{"compound": "W2LaTlO8", "space_group": "C2/c", "method": "r²SCAN+rVV10", "bulk modulus [GPa]": 100}
{"compound": "Mo3TlTe3", "space_group": "P63/m", "method": "HSE06, intrinsic part, bands filled at 300 K", "spin Hall conductivity in HSE06 [ħ/e S/cm]": 6}